Relaxed structures from a DFT study of interstitial H near the interface of SiO2 on Si(110)

They can include metastable forms and reference structures, such as a clean host or a free molecule. Learned potentials proposed many of the starting structures, and made any amorphous part.

A periodic cell (H7O73Si152, net moment 1 μB), relaxed in HSE06:
232
Lattice="10.8886 0 0 0 11.5491 0 -0.1241 0.8352 31.0585" pbc="T T T"
Si 1.515 0.31 0.642
Si 1.53 4.09 0.552
Si 7.934 2.162 0.654
Si 2.873 6.043 0.695
Si 7.966 6.082 0.652
Si 1.447 7.896 0.69
Si 2.736 9.864 0.734
Si 2.915 2.197 0.793
Si 8.066 9.93 0.821
Si 6.629 0.215 0.855
Si 6.681 4.134 0.87
Si 6.693 8.033 0.877
Si 0.035 4.115 2.447
Si 0.019 0.296 2.509
Si 9.512 2.199 2.451
Si 9.527 6.038 2.461
Si -0.001 7.957 2.561
Si 9.549 9.908 2.628
Si 4.078 6.038 2.712
Si 4.004 9.881 2.716
Si 5.352 0.248 2.784
Si 4.065 2.208 2.808
Si 5.41 4.121 2.8
Si 5.389 7.99 2.792
Si 1.303 0.28 4.515
Si 8.194 2.194 4.46
Si 1.294 4.126 4.482
Si 8.199 6.04 4.467
Si 1.305 7.963 4.537
Si 6.829 0.269 4.587
Si 2.642 2.205 4.628
Si 6.848 4.12 4.609
Si 2.659 6.043 4.564
Si 6.84 7.968 4.608
Si 2.642 9.895 4.593
Si 8.19 9.898 4.563
Si 9.51 2.194 6.422
Si 10.858 4.125 6.431
Si 9.506 6.048 6.435
Si -0.025 0.273 6.458
Si 5.432 0.275 6.482
Si 4.067 2.202 6.497
Si 5.439 4.122 6.491
Si 4.067 6.042 6.46
Si -0.026 7.967 6.474
Si 5.434 7.967 6.494
Si 4.066 9.896 6.473
Si 9.516 9.895 6.494
Si 8.142 2.198 8.348
Si 1.356 0.271 8.374
Si 6.783 0.272 8.402
Si 2.711 2.2 8.409
Si 1.347 4.123 8.355
Si 6.785 4.123 8.405
Si 2.715 6.044 8.382
Si 8.14 6.05 8.364
Si 1.357 7.969 8.384
Si 6.779 7.971 8.419
Si 2.717 9.894 8.402
Si 8.139 9.895 8.4
Si 4.066 2.197 10.328
Si 9.514 2.196 10.262
Si -0.019 4.126 10.277
Si 5.427 4.123 10.32
Si 4.07 6.048 10.306
Si 9.511 6.053 10.282
Si -0.008 7.971 10.305
Si 5.431 7.972 10.345
Si 4.068 9.894 10.333
Si 9.519 9.892 10.305
Si -0.018 11.821 10.289
Si 5.425 11.82 10.321
Si 2.687 2.196 12.23
Si 8.155 2.191 12.184
Si 1.338 4.129 12.205
Si 6.807 4.124 12.218
Si 2.703 6.05 12.215
Si 8.164 6.053 12.217
Si 1.344 7.974 12.24
Si 2.696 9.905 12.248
Si 8.172 9.893 12.232
Si 1.332 11.817 12.219
Si 6.804 11.808 12.222
Si 6.799 7.981 12.267
Si 4.087 2.183 14.114
Si 9.535 2.188 14.082
Si -0.012 4.116 14.131
Si 5.424 4.112 14.115
Si 4.096 6.064 14.108
Si 9.519 6.054 14.142
Si 5.435 11.82 14.132
Si -0.007 7.972 14.174
Si 5.402 8.011 14.174
Si 4.038 9.916 14.187
Si 9.511 9.886 14.171
Si -0.01 11.813 14.153
Si 8.218 2.197 16.002
Si 1.464 4.098 15.966
Si 6.802 4.096 16.006
Si 2.735 6.043 16.004
Si 8.039 6.08 15.963
Si 6.8 11.845 16.041
Si 2.808 2.17 16.067
Si 1.342 7.952 16.112
Si 2.686 9.898 16.14
Si 8.089 9.889 16.055
Si 1.362 11.851 16.075
Si 6.66 8.003 16.157
Si 9.641 2.279 17.897
Si 0.155 4.16 17.86
Si 4.044 5.958 17.941
Si 9.462 9.959 17.943
Si 4.176 2.194 18.008
Si 5.521 4.122 17.968
Si 8.991 6.468 18.022
Si 10.764 7.966 17.962
Si -0.008 11.815 17.993
Si 5.478 11.787 17.986
Si 5.233 7.945 18.143
Si 3.979 9.991 18.136
H 7.999 7.374 18.659
O 9.014 5.185 19.071
H 3.272 2.216 19.195
O 8.607 2.568 19.155
O 6.531 4.207 19.28
O 0.952 4.362 19.288
O 3.115 5.857 19.29
O 8.602 10.114 19.348
O 6.451 11.664 19.306
O 0.866 11.632 19.378
O 3.122 10.31 19.52
O 5.943 7.664 19.619
Si 8.08 4.004 19.68
Si 1.903 5.32 20.193
Si 7.465 10.83 20.239
Si 0.316 7.929 20.253
Si 1.762 10.681 20.337
O 1.057 9.286 20.73
O 1.091 6.592 20.76
H 9.866 7.917 20.872
Si 6.062 8.194 21.131
O 6.699 9.674 21.069
O 8.315 4.044 21.249
O 8.084 11.875 21.302
O 2.464 4.493 21.448
O 1.933 11.464 21.729
O 4.599 8.288 21.825
O 6.925 7.198 22.097
O 4.92 3.951 22.332
O 3.056 2.094 22.369
Si 3.326 3.677 22.513
Si 8.712 4.574 22.703
O 9.139 6.142 22.746
Si 7.683 0.817 22.786
O 6.578 1.987 22.776
Si 2.049 0.972 22.941
O 9.947 3.722 23.268
Si 8.065 7.245 23.267
O 0.671 1.675 23.418
Si 6.056 3.394 23.356
Si 4.43 8.36 23.43
O 8.395 8.833 23.441
O 7.336 4.363 23.548
O 8.998 1.284 23.571
O 7.01 11.142 23.561
O 3.194 9.297 23.814
Si 10.185 2.284 23.976
O 2.923 4.053 24.044
O 4.094 6.88 24.01
O 5.815 8.916 24.07
Si 7.228 9.697 24.2
O 2.653 11.786 24.254
H 0.363 9.217 24.693
O 0.776 10.079 24.672
O 5.325 3.267 24.805
O 7.834 6.812 24.831
Si 2.373 10.285 24.795
Si 3.884 3.795 25.331
Si 3.588 6.694 25.54
O 10.111 2.521 25.584
O 1.985 6.938 25.648
O 7.618 9.925 25.749
O 10.28 7.144 25.936
O 9.067 4.869 26.142
O 3.997 5.228 26.083
Si 8.803 6.46 26.084
O 3.254 2.683 26.3
O 2.878 10.054 26.321
H 6.681 12.248 26.277
O 4.336 7.84 26.384
Si 0.797 7.024 26.736
Si 9.465 3.428 26.758
Si 6.79 10.88 26.78
O 5.336 10.247 26.97
Si 4.077 9.276 27.081
O 8.137 2.794 27.442
O 8.118 7.026 27.43
O 1.391 1.294 27.604
Si 2.66 2.277 27.734
O 0.875 5.757 27.703
O 1.012 8.298 27.69
O 10.49 3.578 28.004
O 7.507 10.87 28.225
O 9.888 12.016 28.381
O 2.186 3.626 28.498
O 9.701 9.418 28.531
O 3.763 1.495 28.624
Si 0.804 4.451 28.622
O 3.871 8.899 28.643
O 7.384 4.95 28.733
Si 7.461 3.356 28.803
Si 7.412 6.547 28.795
Si 0.564 12.108 28.776
O 5.94 2.845 28.889
O 5.903 7.131 28.878
Si 0.374 9.171 28.872
O 1.131 10.6 28.941
Si 8.945 10.8 28.902
Si 4.761 7.988 29.647
Si 4.81 2.06 29.714
O 8.31 2.921 30.123
O 8.286 6.983 30.101
O 0.698 1.312 30.203
O 0.575 4.844 30.172
O 0.501 8.498 30.33
O 3.76 6.996 30.445
O 8.834 10.88 30.504
O 5.525 0.897 30.574
O 4 3.029 30.721
O 5.52 8.98 30.666
H 3.553 10.701 30.652
H 5.594 5.024 30.8

A periodic cell (H7O73Si152, net moment 1 μB), relaxed in HSE06:
232
Lattice="10.8886 0 0 0 11.5491 0 -0.1241 0.8352 31.0585" pbc="T T T"
Si 1.511 0.309 0.643
Si 1.523 4.082 0.552
Si 7.928 2.158 0.655
Si 2.863 6.038 0.696
Si 7.957 6.079 0.668
Si 1.441 7.894 0.691
Si 2.729 9.861 0.735
Si 2.911 2.194 0.795
Si 8.062 9.927 0.823
Si 6.622 0.212 0.851
Si 6.675 4.13 0.875
Si 6.686 8.032 0.882
Si 0.029 4.11 2.446
Si 0.014 0.293 2.508
Si 9.506 2.194 2.452
Si 9.524 6.035 2.465
Si -0.006 7.955 2.562
Si 9.544 9.905 2.628
Si 4.072 6.035 2.71
Si 3.998 9.879 2.716
Si 5.349 0.244 2.783
Si 4.063 2.203 2.808
Si 5.404 4.117 2.804
Si 5.38 7.989 2.792
Si 1.298 0.278 4.513
Si 8.189 2.191 4.46
Si 1.292 4.121 4.477
Si 8.194 6.037 4.463
Si 1.302 7.96 4.535
Si 6.826 0.265 4.585
Si 2.638 2.201 4.625
Si 6.844 4.117 4.609
Si 2.655 6.039 4.562
Si 6.836 7.965 4.603
Si 2.637 9.893 4.593
Si 8.186 9.894 4.561
Si 9.506 2.191 6.42
Si 10.855 4.121 6.423
Si 9.506 6.046 6.425
Si 5.43 0.272 6.479
Si 10.86 0.271 6.455
Si 4.065 2.198 6.491
Si 5.437 4.119 6.49
Si 4.064 6.038 6.455
Si 5.429 7.965 6.485
Si 10.861 7.964 6.471
Si 4.063 9.894 6.472
Si 9.515 9.892 6.489
Si 8.14 2.194 8.347
Si 1.347 4.118 8.344
Si 8.139 6.047 8.347
Si 1.354 0.269 8.368
Si 6.782 0.269 8.397
Si 2.709 2.196 8.399
Si 6.785 4.119 8.403
Si 2.712 6.042 8.376
Si 1.356 7.967 8.38
Si 6.779 7.969 8.403
Si 2.715 9.894 8.401
Si 8.139 9.893 8.392
Si 4.068 2.193 10.315
Si 9.512 2.191 10.261
Si -0.022 4.12 10.26
Si 5.424 4.12 10.316
Si 4.069 6.045 10.297
Si 9.514 6.049 10.257
Si -0.008 7.97 10.301
Si 5.428 7.972 10.323
Si 4.069 9.895 10.331
Si 9.519 9.892 10.296
Si -0.014 11.817 10.286
Si 5.428 11.819 10.317
Si 2.693 2.189 12.214
Si 8.153 2.195 12.186
Si 1.343 4.119 12.178
Si 6.799 4.123 12.219
Si 2.697 6.044 12.202
Si 8.157 6.049 12.176
Si 1.347 7.975 12.235
Si 6.805 7.982 12.232
Si 8.172 9.896 12.219
Si 1.341 11.81 12.216
Si 6.802 11.809 12.223
Si 2.71 9.896 12.257
Si 4.085 2.177 14.102
Si 9.536 2.195 14.084
Si 0.005 4.121 14.105
Si 5.421 4.108 14.126
Si 9.533 6.05 14.074
Si 4.087 6.059 14.093
Si 5.417 7.976 14.137
Si -0.013 11.819 14.14
Si 5.431 11.814 14.135
Si -0.012 7.977 14.161
Si 4.049 9.896 14.207
Si 9.509 9.894 14.156
Si 1.503 4.132 15.934
Si 8.114 6.016 15.93
Si 2.795 2.178 16.043
Si 8.222 2.176 16.014
Si 6.811 4.076 16.016
Si 2.754 6.109 16.008
Si 8.073 9.867 16.027
Si 6.729 7.918 16.074
Si 1.298 7.976 16.127
Si 2.652 9.907 16.143
Si 6.788 11.826 16.05
Si 1.336 11.87 16.073
Si 0.209 4.212 17.825
Si 9.521 5.942 17.77
Si 9.663 2.345 17.9
Si 4.104 6.041 17.935
Si 9.425 9.972 17.926
Si 4.147 2.213 17.983
Si 5.507 4.134 17.977
Si 10.683 7.971 17.976
Si -0.042 11.835 17.998
Si 5.449 11.79 17.993
Si 3.926 9.998 18.139
Si 5.522 8.149 18.237
H 6.592 9.226 18.329
O 8.649 2.775 19.128
O 8.605 5.519 19.082
H 3.241 2.241 19.167
O 1.054 4.378 19.246
O 3.15 5.979 19.262
O 6.406 11.657 19.325
O 6.409 4.112 19.356
O 8.627 10.156 19.358
O 0.834 11.639 19.378
O 3.078 10.305 19.525
Si 7.989 4.147 19.685
O 5.884 7.424 19.71
Si 1.957 5.367 20.164
Si 7.425 10.787 20.228
Si 0.282 7.927 20.261
Si 1.722 10.686 20.342
O 1.096 6.601 20.739
O 1.004 9.297 20.731
H 9.848 7.887 20.91
O 6.696 9.574 21.011
O 8.304 4.156 21.242
Si 6.051 8.098 21.164
O 8.029 11.83 21.305
O 2.538 4.544 21.412
O 1.916 11.472 21.727
O 4.595 8.273 21.855
O 6.907 7.151 22.178
O 3.035 2.118 22.344
O 4.942 3.95 22.34
Si 3.344 3.694 22.498
Si 8.714 4.594 22.718
Si 7.667 0.797 22.787
O 6.584 1.985 22.787
O 9.159 6.155 22.823
Si 2.048 0.985 22.935
O 9.94 3.7 23.239
Si 8.061 7.241 23.324
O 0.672 1.674 23.431
Si 6.066 3.391 23.371
O 9.002 1.253 23.547
Si 4.418 8.358 23.456
O 8.376 8.834 23.472
O 7.351 4.352 23.575
O 6.983 11.135 23.574
O 3.175 9.293 23.826
Si 10.172 2.271 23.964
O 2.932 4.063 24.03
O 4.085 6.876 24.032
O 5.794 8.92 24.11
Si 7.208 9.699 24.227
O 2.673 11.797 24.239
H 0.352 9.26 24.711
O 0.774 10.118 24.683
O 5.324 3.265 24.814
Si 2.374 10.304 24.798
O 7.81 6.819 24.883
Si 3.879 3.795 25.326
O 10.08 2.517 25.571
Si 3.576 6.688 25.558
O 1.973 6.925 25.66
O 7.61 9.94 25.771
O 10.271 7.152 25.95
O 3.986 5.219 26.094
Si 8.8 6.463 26.114
O 9.069 4.872 26.157
H 6.655 0.706 26.301
O 3.237 2.679 26.285
O 2.88 10.069 26.325
O 4.315 7.837 26.405
Si 0.788 7.026 26.748
Si 9.457 3.424 26.757
Si 6.777 10.887 26.802
O 5.33 10.24 26.996
Si 4.064 9.279 27.094
O 8.129 2.796 27.445
O 8.128 7.031 27.463
O 1.386 1.294 27.603
Si 2.655 2.279 27.725
O 0.852 5.764 27.723
O 1.013 8.305 27.694
O 10.492 3.563 27.995
O 7.499 10.881 28.245
O 9.883 12.02 28.387
O 2.184 3.63 28.488
O 9.697 9.424 28.531
O 3.759 1.499 28.615
Si 0.796 4.445 28.622
O 7.376 4.95 28.745
O 3.856 8.9 28.657
Si 7.455 3.356 28.807
Si 7.406 6.546 28.815
Si 0.56 12.112 28.778
O 5.935 2.845 28.893
O 5.897 7.132 28.888
Si 0.37 9.175 28.874
O 1.127 10.604 28.948
Si 8.943 10.804 28.909
Si 4.802 2.059 29.711
Si 4.752 7.987 29.653
O 8.306 2.918 30.126
O 8.28 6.981 30.119
O 0.697 1.318 30.204
O 0.565 4.824 30.176
O 0.493 8.499 30.332
O 3.753 6.991 30.449
O 8.84 10.877 30.513
O 5.515 0.895 30.573
O 3.99 3.027 30.718
O 5.512 8.978 30.672
H 3.548 10.7 30.653
H 5.588 5.023 30.806

A periodic cell (H7O73Si152, charge -1), relaxed in HSE06:
232
Lattice="10.8886 0 0 0 11.5491 0 -0.1241 0.8352 31.0585" pbc="T T T"
Si 1.53 4.101 0.549
Si 1.52 0.319 0.645
Si 7.937 2.171 0.671
Si 2.876 6.051 0.699
Si 7.971 6.096 0.658
Si 1.453 7.906 0.684
Si 2.743 9.873 0.735
Si 2.913 2.209 0.803
Si 8.07 9.94 0.817
Si 6.631 0.225 0.86
Si 6.687 4.146 0.877
Si 6.693 8.044 0.878
Si 0.04 4.121 2.447
Si 0.024 0.299 2.511
Si 9.519 2.203 2.461
Si 9.532 6.045 2.463
Si 0.007 7.962 2.558
Si 9.552 9.911 2.625
Si 4.082 6.044 2.715
Si 4.008 9.886 2.717
Si 5.357 0.253 2.789
Si 4.07 2.214 2.812
Si 5.415 4.127 2.806
Si 5.394 7.996 2.795
Si 1.309 0.281 4.518
Si 8.201 2.196 4.468
Si 1.302 4.128 4.482
Si 8.206 6.042 4.467
Si 1.311 7.965 4.536
Si 6.836 0.27 4.59
Si 2.649 2.207 4.632
Si 6.854 4.122 4.613
Si 2.667 6.045 4.569
Si 6.846 7.969 4.61
Si 2.649 9.896 4.594
Si 8.198 9.898 4.563
Si 9.518 2.193 6.429
Si -0.021 4.123 6.431
Si 9.515 6.047 6.431
Si -0.017 0.271 6.462
Si 5.443 0.272 6.487
Si 4.076 2.199 6.499
Si 5.449 4.119 6.497
Si 4.076 6.04 6.465
Si -0.016 7.965 6.474
Si 5.443 7.966 6.498
Si 4.075 9.894 6.472
Si 9.524 9.893 6.494
Si 1.365 0.265 8.378
Si 6.794 0.267 8.406
Si 2.721 2.193 8.409
Si 8.155 2.192 8.358
Si 1.359 4.117 8.354
Si 6.797 4.116 8.412
Si 2.726 6.039 8.389
Si 8.152 6.044 8.357
Si 1.367 7.963 8.384
Si 6.79 7.965 8.424
Si 2.728 9.889 8.399
Si 8.152 9.889 8.402
Si 4.079 2.186 10.325
Si 9.529 2.187 10.274
Si -0.004 4.117 10.275
Si 5.438 4.112 10.327
Si 4.08 6.038 10.316
Si 9.526 6.043 10.269
Si 0.007 7.962 10.308
Si 4.081 9.885 10.325
Si 9.532 9.883 10.306
Si 0 11.81 10.3
Si 5.439 11.81 10.325
Si 5.442 7.963 10.351
Si 2.705 2.181 12.227
Si 8.168 2.18 12.195
Si 1.355 4.113 12.202
Si 6.812 4.111 12.23
Si 2.72 6.039 12.231
Si 8.169 6.039 12.191
Si 1.361 7.965 12.243
Si 2.727 9.884 12.247
Si 8.183 9.881 12.23
Si 1.357 11.798 12.229
Si 6.817 11.798 12.23
Si 6.812 7.968 12.273
Si 4.099 2.161 14.113
Si 9.54 2.158 14.101
Si -0.007 4.096 14.119
Si 5.433 4.098 14.137
Si 9.537 6.038 14.095
Si 4.113 6.061 14.131
Si 5.451 11.802 14.14
Si 0.008 7.957 14.175
Si 5.45 7.986 14.207
Si 4.065 9.895 14.186
Si 9.526 9.874 14.161
Si 0.01 11.793 14.161
Si 1.502 4.091 15.929
Si 8.111 6.033 15.95
Si 8.206 2.141 16.02
Si 6.834 4.065 16.017
Si 2.742 6.06 16.025
Si 8.094 9.894 16.034
Si 2.8 2.142 16.05
Si 1.338 7.976 16.123
Si 1.38 11.805 16.085
Si 6.74 11.803 16.102
Si 6.75 7.96 16.188
Si 2.753 9.872 16.151
Si 0.202 4.193 17.818
Si 9.539 5.942 17.772
Si 9.669 2.32 17.89
Si 4.106 5.939 17.935
Si 9.445 9.965 17.931
Si 4.164 2.124 17.978
Si 5.498 4.05 17.951
Si 10.718 7.971 17.974
Si 5.34 11.629 18.04
Si -0.011 11.817 18.015
Si 5.307 7.929 18.129
Si 3.756 9.773 18.338
H 2.646 8.728 18.612
H 3.23 2.241 19.138
O 8.666 2.754 19.13
O 8.622 5.501 19.08
O 6.418 4.088 19.334
O 1.012 4.352 19.262
O 3.213 5.806 19.31
O 8.565 10.102 19.326
O 6.408 11.649 19.313
O 0.844 11.635 19.408
O 6.12 7.646 19.576
Si 7.995 4.128 19.665
O 3.255 10.643 19.743
Si 1.956 5.311 20.168
Si 0.387 7.956 20.239
Si 7.441 10.829 20.223
Si 1.783 10.758 20.401
O 1.158 6.601 20.714
O 1.15 9.303 20.724
H 9.976 7.956 20.942
Si 6.14 8.168 21.092
O 6.723 9.672 21.097
O 8.309 4.147 21.23
O 8.088 11.884 21.271
O 2.464 4.482 21.454
O 4.663 8.223 21.776
O 1.739 11.501 21.839
O 6.995 7.201 22.096
O 4.935 3.949 22.327
O 3.074 2.084 22.387
Si 3.341 3.674 22.505
Si 8.715 4.618 22.693
Si 7.718 0.828 22.758
O 6.641 2.02 22.776
O 9.198 6.168 22.796
Si 2.041 1.011 23.002
Si 6.082 3.415 23.347
O 9.925 3.728 23.257
Si 8.116 7.277 23.275
Si 4.478 8.354 23.374
O 8.443 8.869 23.441
O 9.059 1.255 23.532
O 0.72 1.765 23.544
O 7.34 4.41 23.546
O 7.036 11.169 23.553
O 3.266 9.335 23.741
H 0.42 9.666 23.925
Si 10.177 2.313 23.991
O 2.949 4.058 24.041
O 4.118 6.896 23.996
O 5.852 8.92 24.035
Si 7.252 9.719 24.179
O 2.667 11.784 24.281
O 5.353 3.266 24.798
O 7.843 6.86 24.839
O 0.853 9.866 24.755
Si 2.422 10.257 24.765
Si 3.914 3.803 25.321
Si 3.619 6.701 25.525
O 10.051 2.539 25.595
O 2.019 6.936 25.645
O 7.621 9.945 25.736
O 10.287 7.128 25.945
O 4.038 5.236 26.068
Si 8.803 6.485 26.089
O 9.019 4.886 26.155
H 6.668 0.711 26.273
O 3.28 2.699 26.301
O 2.912 10.038 26.296
O 4.375 7.836 26.38
Si 0.817 7.055 26.712
Si 9.44 3.457 26.771
Si 6.798 10.892 26.771
O 5.353 10.246 26.991
Si 4.1 9.267 27.074
O 8.12 7.053 27.439
O 8.13 2.804 27.471
O 1.4 1.317 27.601
Si 2.671 2.3 27.728
O 0.902 5.795 27.703
O 1.033 8.322 27.677
O 10.49 3.619 27.995
O 7.525 10.893 28.213
O 9.902 12.035 28.384
O 2.19 3.648 28.488
O 9.717 9.438 28.528
O 3.767 1.517 28.628
Si 0.813 4.486 28.608
O 3.874 8.894 28.636
Si 7.463 3.375 28.827
O 7.405 4.97 28.757
Si 7.424 6.567 28.804
Si 0.579 12.126 28.773
O 5.938 2.879 28.913
O 5.91 7.136 28.891
Si 0.393 9.188 28.857
O 1.148 10.619 28.934
Si 8.959 10.817 28.897
Si 4.764 7.993 29.649
Si 4.808 2.079 29.723
O 8.314 2.93 30.142
O 8.296 7.008 30.109
O 0.712 1.326 30.203
O 0.584 4.861 30.166
O 0.519 8.515 30.318
O 3.764 7.001 30.449
O 8.835 10.893 30.499
O 5.527 0.914 30.578
H 3.556 10.714 30.65
O 3.995 3.044 30.729
O 5.518 8.99 30.667
H 5.602 5.028 30.807

A periodic cell (H7O73Si152, net moment 1 μB), relaxed in HSE06:
232
Lattice="10.8886 0 0 0 11.5491 0 -0.1241 0.8352 31.0585" pbc="T T T"
Si 1.533 4.098 0.543
Si 1.526 0.318 0.643
Si 7.941 2.168 0.666
Si 2.878 6.049 0.694
Si 7.974 6.091 0.662
Si 1.456 7.904 0.688
Si 2.745 9.871 0.737
Si 2.919 2.208 0.797
Si 8.075 9.937 0.819
Si 6.637 0.221 0.862
Si 6.69 4.142 0.877
Si 6.699 8.041 0.879
Si 0.043 4.121 2.444
Si 0.028 0.3 2.51
Si 9.522 2.204 2.459
Si 9.536 6.044 2.465
Si 0.009 7.962 2.561
Si 9.557 9.912 2.626
Si 4.084 6.044 2.712
Si 4.011 9.887 2.72
Si 5.358 0.254 2.789
Si 4.072 2.214 2.811
Si 5.417 4.127 2.805
Si 5.395 7.997 2.794
Si 1.311 0.284 4.517
Si 8.201 2.199 4.465
Si 1.303 4.13 4.48
Si 8.206 6.045 4.467
Si 1.314 7.967 4.537
Si 6.837 0.273 4.59
Si 2.65 2.21 4.63
Si 6.855 4.125 4.613
Si 2.668 6.047 4.567
Si 6.847 7.972 4.61
Si 2.65 9.899 4.598
Si 8.198 9.901 4.561
Si 9.518 2.197 6.426
Si -0.023 4.128 6.428
Si 9.515 6.052 6.431
Si -0.018 0.275 6.459
Si 5.441 0.277 6.485
Si 4.076 2.204 6.497
Si 5.449 4.124 6.496
Si 4.076 6.044 6.463
Si -0.017 7.969 6.473
Si 5.442 7.97 6.498
Si 4.075 9.899 6.478
Si 9.524 9.897 6.491
Si 1.363 0.272 8.375
Si 6.793 0.273 8.403
Si 2.717 2.2 8.405
Si 8.154 2.198 8.354
Si 1.357 4.124 8.351
Si 6.797 4.123 8.41
Si 2.723 6.046 8.386
Si 8.15 6.051 8.356
Si 1.365 7.97 8.383
Si 6.789 7.972 8.424
Si 2.725 9.896 8.407
Si 8.15 9.896 8.397
Si 4.075 2.196 10.321
Si 9.526 2.196 10.27
Si -0.008 4.127 10.273
Si 5.433 4.121 10.322
Si 4.08 6.047 10.311
Si 9.522 6.053 10.269
Si 0.003 7.971 10.305
Si 4.078 9.894 10.338
Si 9.529 9.892 10.301
Si -0.003 11.818 10.296
Si 5.434 11.82 10.32
Si 5.438 7.973 10.351
Si 2.701 2.195 12.223
Si 8.16 2.194 12.188
Si 1.355 4.129 12.197
Si 6.803 4.122 12.228
Si 8.158 6.049 12.188
Si 2.721 6.051 12.226
Si 1.359 7.972 12.239
Si 8.175 9.893 12.221
Si 1.357 11.81 12.224
Si 6.81 11.81 12.222
Si 6.804 7.981 12.275
Si 2.723 9.894 12.268
Si 4.091 2.18 14.112
Si 9.548 2.182 14.08
Si -0.005 4.118 14.112
Si 5.428 4.112 14.139
Si 9.518 6.046 14.093
Si 4.104 6.072 14.135
Si 9.528 9.883 14.142
Si 0.001 11.808 14.145
Si 5.443 11.821 14.134
Si -0.009 7.959 14.157
Si 5.445 7.994 14.216
Si 4.065 9.905 14.218
Si 1.481 4.118 15.942
Si 2.778 2.167 16.041
Si 8.241 2.187 16.012
Si 6.821 4.075 16.025
Si 8.105 6.038 15.962
Si 2.732 6.082 16.029
Si 8.122 9.901 16.026
Si 6.812 11.833 16.039
Si 1.296 7.976 16.119
Si 2.676 9.906 16.145
Si 1.336 11.851 16.09
Si 6.762 7.983 16.185
Si 0.202 4.209 17.847
Si 9.52 5.943 17.791
Si 9.664 2.342 17.909
Si 4.088 5.942 17.943
Si 9.44 9.979 17.941
Si 5.424 11.737 17.943
Si 4.113 2.14 17.983
Si 5.496 4.05 17.969
Si 10.69 7.974 17.985
Si -0.029 11.84 18.03
Si 5.373 7.896 18.155
Si 3.603 9.542 18.317
H 2.607 8.442 18.618
O 8.628 2.758 19.125
O 8.59 5.507 19.088
H 3.228 2.176 19.181
O 1.032 4.362 19.276
O 3.215 5.834 19.326
O 8.534 10.117 19.316
O 6.309 11.547 19.302
O 6.394 4.089 19.358
O 0.861 11.665 19.403
O 6.143 7.636 19.602
O 3.229 10.556 19.602
Si 7.976 4.133 19.687
Si 1.963 5.326 20.193
Si 0.373 7.961 20.248
Si 7.407 10.81 20.23
Si 1.796 10.76 20.368
O 1.151 6.614 20.723
O 1.157 9.313 20.689
H 9.971 7.983 20.964
Si 6.142 8.147 21.131
O 6.725 9.651 21.117
O 8.311 4.145 21.241
O 8.019 11.916 21.234
O 2.483 4.507 21.472
O 4.656 8.209 21.782
O 1.865 11.504 21.787
O 6.995 7.175 22.118
O 3.092 2.109 22.391
O 4.949 3.978 22.351
Si 3.356 3.697 22.532
Si 7.7 0.837 22.75
Si 8.735 4.61 22.707
O 6.618 2.022 22.791
O 9.209 6.163 22.8
Si 2.077 1.01 22.988
O 9.958 3.72 23.239
Si 8.123 7.263 23.296
Si 6.088 3.424 23.373
Si 4.471 8.346 23.388
O 8.441 8.857 23.442
O 9.062 1.26 23.482
O 0.721 1.722 23.496
O 7.047 11.16 23.536
O 7.367 4.395 23.565
O 3.25 9.32 23.74
Si 10.191 2.296 23.968
O 4.123 6.886 24.006
O 5.85 8.924 24.024
H 0.428 9.582 23.958
O 2.953 4.067 24.063
Si 7.255 9.716 24.181
O 2.69 11.779 24.266
O 5.359 3.28 24.82
O 0.847 9.904 24.756
Si 2.424 10.259 24.77
O 7.85 6.848 24.853
Si 3.919 3.809 25.347
Si 3.624 6.705 25.541
O 10.056 2.519 25.571
O 2.026 6.944 25.651
O 7.621 9.946 25.734
O 10.297 7.124 25.945
O 9.041 4.872 26.144
O 4.041 5.243 26.092
Si 8.818 6.471 26.1
H 6.688 0.717 26.267
O 3.285 2.694 26.31
O 2.916 10.044 26.296
O 4.387 7.85 26.373
Si 0.823 7.049 26.721
Si 9.455 3.439 26.759
Si 6.804 10.899 26.772
O 5.354 10.264 26.982
Si 4.108 9.278 27.077
O 8.135 7.038 27.447
O 8.143 2.797 27.462
O 1.407 1.307 27.601
Si 2.677 2.29 27.738
O 0.909 5.782 27.7
O 1.036 8.314 27.688
O 10.508 3.599 27.978
O 7.529 10.891 28.213
O 9.906 12.031 28.382
O 2.199 3.638 28.497
O 9.718 9.433 28.53
O 3.773 1.504 28.634
Si 0.819 4.473 28.607
O 3.886 8.898 28.636
Si 7.471 3.365 28.82
O 7.403 4.959 28.751
Si 7.428 6.556 28.808
Si 0.582 12.12 28.775
O 5.948 2.861 28.906
O 5.917 7.134 28.889
Si 0.392 9.183 28.864
O 1.15 10.613 28.94
Si 8.963 10.814 28.898
Si 4.772 7.992 29.649
Si 4.818 2.07 29.724
O 8.321 2.926 30.138
O 8.3 6.995 30.114
O 0.715 1.323 30.203
O 0.581 4.852 30.163
O 0.514 8.512 30.327
O 3.767 7.003 30.447
O 8.839 10.892 30.5
O 5.533 0.905 30.582
O 4.007 3.038 30.73
O 5.526 8.987 30.669
H 3.565 10.709 30.657
H 5.603 5.03 30.808
